Computed values

According to PBEsol on r2SCAN+rVV10 geometries, an unsupported (111) nanosheet comprising 6 cationic layers of orthorhombic Pca21-Hf0.5Zr0.5O2 (polar axis c, Hf and Zr in alternate planes, with 1 × (OH⁻ added on the positive face and H⁺ added on the negative face), doped with 1 La for Hf and 1 interstitial H per 45 Å² cell, dopants in the middle layers) (remark: not checked against measurements) has a doping reaction energy (reactants: H2O and hexagonal La2O3, by-product: monoclinic HfO2) of 0.326 eV per La. At the r2SCAN+rVV10 level, a free-standing (-111) film of 6 cation layers cut from monoclinic (P21/c) HfO2 (2×1 cell, bare, doped with 2 La for Hf and 1 O vacancy per 87 Å² cell, dopants in the middle layers) (remark: not checked against measurements) shows a La doping energy ΔE with uptake of La2O3 (hexagonal) and release of HfO2 (monoclinic) of 1.243 eV per La and an absolute change in vacuum-level offset upon doping of 0.41 eV.